[GGA-PBEsol] Cs1 Pd1 Te1 (C2/m): density of states within about 0.4 eV of the Fermi level = 0.494 states/eV per atom